First-principles data

Q: What does r2SCAN+rVV10 give for a surface Si atom (bonded to 3 Co and 3 Si, and to Cl of the adsorbate; 0.1 Å below the adsorbate-free surface's top heavy atom; one of 3 alike) beside intact adsorbed BCl3 on adsorbate-free CoSi2(111) cut to expose an intact Si-Co-Si sandwich layer (adsorbed at an areal density of 0.91/nm²) (remark: at best metastable, as a reacted form is lower)?
A: The Si–Co bond length is 2.25 Å, the smallest bond length d(Si–Si) is 2.57 Å, the maximum Si–Si bond length is 2.58 Å and the Si(surface)-Cl(adsorbate) bond distance is 2.36 Å.